DFT results

Mo2BiKO8 (space group P-3m1) was studied in r2SCAN shifted to the HSE06 gap+SOC, where its refractive index at long wavelengths equals 1.94, its electronic permittivity equals 3.77, its refractive index at 589 nm equals 2.01, its birefringence at long wavelengths equals 0.014, its birefringence at 589 nm equals 0.001 and its Abbe number equals 19.
Rh3DySi2 (space group P6/mmm) was studied in r2SCAN meta-GGA, where its interband ε2 (0.5 eV) equals 35, its interband ε2 (0.75 eV) equals 35, its interband ε2 (1 eV) equals 39, its interband ε2 (1.25 eV) equals 22, its interband ε2 (1.5 eV) equals 18 and its interband ε2 (2 eV) equals 17.
Within r2SCAN meta-GGA, Zn2Ce (space group Imma) is found to have a formation energy of -0.35 eV/atom.
Within r2SCAN meta-GGA, Sn2Ir3Ca (space group P6/mmm) is found to have an interband ε2 (0.5 eV) of 33, an interband ε2 (0.75 eV) of 40, an interband ε2 (1 eV) of 33, an interband ε2 (1.25 eV) of 21, an interband ε2 (1.5 eV) of 14 and an interband ε2 (2 eV) of 16.
GaTa4C2P (space group P-6m2) was studied in r2SCAN meta-GGA, where its electrons per atom (filled shells, Ta 5d) equals 3.9, its band centre from the Fermi level (filled shells, Ta 5d) equals -4.02 eV, its electrons per atom (filled shells, Ga 4s) equals 1.2, its band centre from the Fermi level (filled shells, Ga 4s) equals -6.89 eV, its electrons per atom (filled shells, Ga 4p) equals 2.2 and its band centre from the Fermi level (filled shells, Ga 4p) equals -3.34 eV.
Fr2Li2CoO4 (space group P-1) was studied in r2SCAN+U, where its mean Bader basin volume (Fr) equals 36.0 Å³, its mean Bader basin volume (Li) equals 3.1 Å³, its mean Bader basin volume (Co) equals 9.1 Å³ and its mean Bader basin volume (O) equals 17.5 Å³.
Within r2SCAN meta-GGA, GaZnAg (space group I4mm) is found to have a plasma frequency of 8.25 eV, a rms Fermi velocity of 13.8 ×10⁵ m/s, a resistivity times mean free path of 10.3 ×10⁻¹⁶ Ω m², a lowest plasma frequency of 6.38 eV, a highest plasma frequency of 9.04 eV and a resistivity times mean free path along best axis of 8.91 ×10⁻¹⁶ Ω m².
In4HgI2Br2 (space group C2/m) was studied in r2SCAN+rVV10, where its energy above hull equals 34 meV/atom, its cohesive energy equals 2.44 eV/atom, its density equals 5.88 g/cm³ and its formation energy with spin-orbit coupling equals -0.514 eV/atom.
Mn3WSc2 (space group C2/m) was studied in r2SCAN meta-GGA, where its largest spin moment within a sphere equals 3.17 μB.
NaBBr3 (space group P21/c) was studied in r2SCAN+rVV10, where its distance to the next valence band equals 0.00 eV.
Bi2CdFr4 (space group R-3m) was studied in r2SCAN+rVV10, where its energy above hull equals 0.0 meV/atom, its density equals 5.79 g/cm³ and its formation energy with spin-orbit coupling equals -0.467 eV/atom.
Within r2SCAN meta-GGA, Ca2Zn15Al2 (space group R-3m) is found to have a nearest neighbours (Zn–Zn) of 2.55 Å, a nearest neighbours (Al–Al) of 2.60 Å and a nearest neighbours (Ca–Al) of 3.13 Å.